DFT results

- aqueous conversion of [SnCl(H2O)3]⁺ (seesaw, singlet) to [SnCl(H2O)4]⁺ (square pyramidal, singlet), H₂O(l) used to balance the equation: ωB97M-V/SMD//B3LYP-D4 with 12 explicit outer waters and a learned potential's vibrations (remark: not checked against measurements; unsure by about 10 kJ/mol) standard Gibbs energy change at 25 °C 20.0 kJ/mol
- aqueous conversion of [RuO2F3(H2O)]⁻ (distorted octahedral, triplet) to [RuO2F3]⁻ (trigonal bipyramidal, triplet), H₂O(l) used to balance the equation: r²SCAN-D4/SMD//B3LYP-D4 with no outer waters (remark: not checked against measurements) standard Gibbs energy change at 25 °C -3.9 kJ/mol
- aqueous conversion of [Pb(C4H4O6)(H2O)2] (square pyramidal, singlet, ligand bound by 1 alcohol OH and 2 carboxyl O, protonated at alcohol O and coordinated alcohol O) to [Pb(C4H4O6)(H2O)3] (square pyramidal, singlet, ligand bound by 2 carboxyl O, protonated at alcohol O ×2), balanced by liquid water; ligand, in any protonation state: L-tartrate: ωB97M-V/SMD//B3LYP-D4 with 12 explicit outer waters and a learned potential's vibrations (remark: not checked against measurements; unsure by about 10 kJ/mol) standard Gibbs energy change at 25 °C 7.0 kJ/mol
- the aqueous conversion of [WO2(HPO4)(H2PO4)(OH)(H2O)]²⁻ (distorted octahedral, singlet, ligand bound by 2 phosphoryl O, protonated at phosphoryl O ×3) to [WO2(HPO4)2]²⁻ (octahedral, singlet, ligand bound by 4 phosphoryl O, protonated at phosphoryl O ×2), balanced by liquid water; ligand, in any protonation state: phosphate: r²SCAN-D4/SMD//B3LYP-D4 with no outer waters (remark: not checked against measurements) standard Gibbs energy change at 25 °C 11.0 kJ/mol
- aqueous conversion of [Ce(H3SiO4)(OH)(H2O)6]⁺ (square antiprismatic, doublet, ligand bound by 1 O, protonated at O ×3) to [Ce(H2SiO4)(H2O)7]⁺ (dodecahedral, doublet, ligand bound by 1 O, protonated at O ×2), balanced by liquid water; ligand, in any protonation state: silicate: LC-ωPBE-D3(BJ)/SMD//B3LYP-D4 with no outer waters (remark: not checked against measurements) standard Gibbs energy change at 25 °C 19.0 kJ/mol
- the aqueous conversion of [MoO3Cl]⁻ (tetrahedral, singlet) to [MoO2Cl(OH)2]⁻ (trigonal bipyramidal, singlet), balanced by liquid water: PBE0-D3(BJ)/SMD//B3LYP-D4 with no outer waters (remark: not checked against measurements) standard Gibbs energy change at 25 °C 23.0 kJ/mol
- aqueous conversion of [Hf(C3H2O4)(H2O)6]²⁺ (square antiprismatic, singlet, ligand bound by 2 carboxyl O) to [Hf(C3H3O4)(OH)(H2O)4]²⁺ (pentagonal bipyramidal, singlet, ligand bound by 2 carboxyl O, protonated at carboxyl O), balanced by liquid water; ligand, in any protonation state: malonate: LC-ωPBE-D3(BJ)/SMD//B3LYP-D4 with no outer waters (remark: not checked against measurements) standard Gibbs energy change at 25 °C 3.9 kJ/mol
- aqueous conversion of [Mn(C3H4N2)(OH)(H2O)4]⁺ (octahedral, sextet, ligand bound by 1 ring N, protonated at ring N) to [Mn(C3H3N2)(H2O)5]⁺ (octahedral, sextet, ligand bound by 1 ring N), balanced by liquid water; ligand, in any protonation state: pyrazole: LC-ωPBE-D3(BJ)/SMD//B3LYP-D4 with no outer waters (remark: not checked against measurements) standard Gibbs energy change at 25 °C 5.9 kJ/mol
- aqueous conversion of [Bi(NH2OH)(H2O)7]³⁺ (dodecahedral, singlet, ligand bound by 1 O on N, protonated at amine N) to [Bi(NH2OH)(H2O)8]³⁺ (tricapped trigonal prismatic, singlet, ligand bound by 1 amine N, protonated at O on N), balanced by liquid water; ligand, in any protonation state: hydroxylamine: LC-ωPBE-D3(BJ)/SMD//B3LYP-D4 with no outer waters (remark: not checked against measurements) standard Gibbs energy change at 25 °C 28.1 kJ/mol
- aqueous conversion of [WO2F2(OH)2]²⁻ (distorted octahedral, singlet) to [WO3F2]²⁻ (trigonal bipyramidal, singlet), H₂O(l) used to balance the equation: ωB97M-V/SMD//B3LYP-D4 with no outer waters (remark: not checked against measurements) standard Gibbs energy change at 25 °C 10.2 kJ/mol
- aqueous conversion of [Zn(NO3)(H2O)5]⁺ (octahedral, singlet, ligand bound by 1 O) to [Zn(NO3)(H2O)4]⁺ (octahedral, singlet, ligand bound by 2 O), balanced by liquid water; ligand, in any protonation state: nitrate: ωB97M-V/SMD//B3LYP-D4 with no outer waters (remark: not checked against measurements) standard Gibbs energy change at 25 °C -5.2 kJ/mol
- aqueous conversion of [Cu(C2H2N3)(H2O)] (linear, singlet, ligand bound by 1 ring N) to [Cu(C2H3N3)(OH)] (linear, singlet, ligand bound by 1 ring N, protonated at ring N), balanced by liquid water; ligand, in any protonation state: 1,2,3-triazole: ωB97M-V/SMD//B3LYP-D4 with no outer waters (remark: not checked against measurements) standard Gibbs energy change at 25 °C 9.0 kJ/mol
- aqueous conversion of [Fe(CN)5(H2O)]³⁻ (octahedral, singlet, ligand bound by 5 C) to [Fe(CN)5]³⁻ (square pyramidal, singlet, ligand bound by 5 C), balanced by liquid water; ligand, in any protonation state: cyanide: ωB97M-V/SMD//B3LYP-D4 with no outer waters (remark: not checked against measurements; a species may have a lower form) standard Gibbs energy change at 25 °C 30.0 kJ/mol
- aqueous conversion of [Ta(HCO3)(OH)4(H2O)] (octahedral, singlet, ligand bound by 1 O, protonated at O) to [Ta(CO3)(OH)3(H2O)] (octahedral, singlet, ligand bound by 2 O), balanced by liquid water; ligand, in any protonation state: carbonate: ωB97M-V/SMD//B3LYP-D4 with 12 explicit outer waters and a learned potential's vibrations (remark: not checked against measurements; unsure by about 10 kJ/mol) standard Gibbs energy change at 25 °C 10.0 kJ/mol
- the aqueous conversion of [Ru(C2H7NO)2(H2O)2]³⁺ (octahedral, doublet, ligand bound by 2 alcohol OH and 2 amine N, protonated at coordinated alcohol O ×2) to [Ru(C2H6NO)(C2H8NO)(H2O)3]³⁺ (octahedral, doublet, ligand bound by 1 alcohol O, 1 alcohol OH and 1 amine N, protonated at amine N and coordinated alcohol O), balanced by liquid water; ligand, in any protonation state: ethanolamine: LC-ωPBE-D3(BJ)/SMD//B3LYP-D4 with no outer waters (remark: not checked against measurements) standard Gibbs energy change at 25 °C 20.4 kJ/mol
- conversion of singlet distorted octahedral [Mg(OH)2(H2O)4] to singlet trigonal bipyramidal [Mg(OH)2(H2O)3] in aqueous solution, H₂O(l) used to balance the equation: LC-ωPBE-D3(BJ)/SMD//B3LYP-D4 with no outer waters (remark: not checked against measurements) standard Gibbs energy change at 25 °C -17.3 kJ/mol